First-principles data

At the PET-MAD-S 1.6+D3(BJ) (machine-learned potential) level, ZrSn3S4Se4 (space group P3m1) ((0001) biaxial strain, ε = +2.4%) shows an energy relative to the unstrained structure of 12.19 meV atom⁻¹ and a mean biaxial stress (tension positive) of 3.241 GPa.
At the GFN1-xTB (tight binding) level, In3Al2P5 (space group R3m) (+1.6% uniaxial strain along [0001]) shows an energy relative to the unstrained structure of 1.927 meV atom⁻¹ and a longitudinal stress in uniaxial tension (+) or compression (−) of 1.591 GPa.
At the MACE-MPA-0 (machine-learned potential) level, Co2HfSi2 (space group I4/mmm) ((001) biaxial strain, ε = +0.8%) shows an energy relative to the unstrained structure of 1.341 meV atom⁻¹ and a mean biaxial stress (tension positive) of 1.978 GPa.
According to MACE-MPA-0 (machine-learned potential), beta-CrPO4 (space group Cmcm) (+3% (001) biaxial strain, out-of-plane dimension fixed) (remark: not the ground state) has an energy relative to the unstrained structure of 18.85 meV atom⁻¹ and a mean biaxial stress (tension positive) of 8.700 GPa.
At the MACE-MPA-0 (machine-learned potential) level, Bi3SbSe3Te3 (space group Cm) (+3% (001) biaxial strain, out-of-plane dimension fixed) shows an energy relative to the unstrained structure of 7.302 meV atom⁻¹ and a mean biaxial stress (tension positive) of 0.998 GPa.
At the PET-MAD-S 1.6 (machine-learned potential) level, Na5AgF6 (space group P2/m) (+1.6% uniaxial strain along [100]) shows an energy relative to the unstrained structure of 0.646 meV atom⁻¹ and a longitudinal stress in uniaxial tension (+) or compression (−) of 1.036 GPa.
At the rev-vdW-DF2 level, GeBiGaTe4 (space group R3m) ((0001) biaxial strain, ε = +2%) shows an energy relative to the unstrained structure of 4.074 meV atom⁻¹ and a mean biaxial stress (tension positive) of 1.114 GPa.
According to PET-OMAD-S+D3(BJ) (machine-learned potential), defect chalcopyrite CdGa2Te4 ((100) biaxial strain, ε = -1%) has an energy relative to the unstrained structure of 1.036 meV atom⁻¹ and a mean biaxial stress (tension positive) of -0.575 GPa.
According to r²SCAN, CoFe2O4 (space group Fd-3m) ((001) biaxial strain, ε = -3%) (remark: doubtful) has an energy relative to the unstrained structure of 13.66 meV atom⁻¹ and a mean biaxial stress (tension positive) of -6.806 GPa.
At the optB88-vdW level, WSeTe (space group P63mc) ((0001) biaxial strain, ε = -0.75%) shows an energy relative to the unstrained structure of 1.529 meV atom⁻¹ and a mean biaxial stress (tension positive) of -1.369 GPa.
At the MACE-MPA-0 (machine-learned potential) level, ordered Sn0.25Ge0.25Si0.5O2 (space group Cmm2) ((001) biaxial strain, ε = -1%) shows an energy relative to the unstrained structure of 2.368 meV atom⁻¹ and a mean biaxial stress (tension positive) of -4.085 GPa.
According to PET-OMAD-S (machine-learned potential), ordered SnS0.25Se0.25Te0.5 (space group P2/m) (+3% (001) biaxial strain, out-of-plane dimension fixed) has an energy relative to the unstrained structure of 15.65 meV atom⁻¹ and a mean biaxial stress (tension positive) of 2.807 GPa.
According to PET-OMAD-S (machine-learned potential), InSbPAs (space group Pmm2) ((010) biaxial strain, ε = -1.5%) has an energy relative to the unstrained structure of 3.971 meV atom⁻¹ and a mean biaxial stress (tension positive) of -2.098 GPa.
According to PET-OMat-S (machine-learned potential), beta-Ga2O3 (applied [001]–[010] shear of +2.25%) has an energy relative to the unstrained structure of 0.737 meV atom⁻¹ and a shear stress σ_s of 0.922 GPa.
At the GGA-PBE level, a sheet of ordered Sn0.5Ge0.5S2 (uniaxially strained in-plane by +2%, normal to a shortest lattice vector, remaining dimensions unchanged) shows an energy relative to the unstrained structure of 3.200 meV atom⁻¹ and a uniaxial stress (tension positive) of 1.468 N/m.
According to GGA-PBEsol, RbSn2P3O12 (space group R-3) (+1.6% uniaxial strain along [0001]) has an energy relative to the unstrained structure of 1.231 meV atom⁻¹ and a longitudinal stress in uniaxial tension (+) or compression (−) of 1.960 GPa.
At the GGA-PBE level, MgSnSeTe (space group P4/mmm) (+0.75% strain applied along the [110] axis) shows an energy relative to the unstrained structure of 0.395 meV atom⁻¹ and a longitudinal stress in uniaxial tension (+) or compression (−) of 0.733 GPa.
At the PET-MAD-S 1.6+D3(BJ) (machine-learned potential) level, a sheet of Hf2TeSeS2 (+0.5% biaxial strain in its plane) shows an energy relative to the unstrained structure of 0.475 meV atom⁻¹ and a mean in-plane stress (σ_xx + σ_yy)/2 (negative in compression) of 0.372 N/m.
According to DFT-LDA, HfZrS4 (space group P-3m1) (+4.5% biaxial strain in the (0001) plane) has an energy relative to the unstrained structure of 40.96 meV atom⁻¹ and a mean biaxial stress (tension positive) of 6.585 GPa.
At the GGA-PBEsol level, WCoGe (space group P-62m) ((10-10) biaxial strain, ε = -2%) (remark: doubtful) shows an energy relative to the unstrained structure of 10.97 meV atom⁻¹.
At the SevenNet-l3i5 (machine-learned potential) level, 8H-ZnS (space group P63mc) (-1% biaxial strain in the (0001) plane) shows an energy relative to the unstrained structure of 1.762 meV atom⁻¹ and a mean biaxial stress (tension positive) of -1.423 GPa.
According to EAM (force field), B33 ZrNi (space group Cmcm) ((001) biaxial strain, ε = -0.8%) (remark: doubtful: it relaxed to a cell whose proportions differ from the given one's by over 8%) has an energy relative to the unstrained structure of 1.153 meV atom⁻¹ and a mean biaxial stress (tension positive) of -1.542 GPa.
At the SevenNet-0 (machine-learned potential) level, CdHgZnS3 (space group P3m1) ((0001) biaxial strain, ε = -3.6%) shows an energy relative to the unstrained structure of 19.09 meV atom⁻¹ and a mean biaxial stress (tension positive) of -3.575 GPa.
According to DFT-LDA, NaInS2 (space group R-3m) (+3% (0001) biaxial strain, out-of-plane dimension fixed) has an energy relative to the unstrained structure of 15.43 meV atom⁻¹ and a mean biaxial stress (tension positive) of 4.154 GPa.